ordered Ga0.75Al0.25P (I-42m, #121) was studied in derived from a search for surface states (r2SCAN) (remark: may differ on a face or cut of like energy), where its share of the crystal's semilocal gap that the face keeps equals 75 %.
spinel Sn3N4 (Fd-3m, #227) was studied in derived from a search for surface states (r2SCAN) (remark: may differ on a face or cut of like energy), where its share of the crystal's semilocal gap that the face keeps equals 8 %.